[r2SCAN+rVV10] hexagonal silicon disulfide (P6₃22): harmonic average of the effective mass of holes over crystal directions = 0.812 m0
[DFT-PBEsol] rhombohedral Mg₂CoCuO₆ (R3): average DOS within approximately ±0.2 eV of the Fermi level = 0.707 states/eV per atom, DOS spin polarization near E_F = -15.16 %, largest atomic spin magnetic moment = 0.893 μB